NaAgCd2F6 (No. 26), element: Cd by an NMR calculation (GIPAW in r2SCAN-L) => ¹¹³Cd chemical shielding span (σ33 − σ11) 83.9 ppm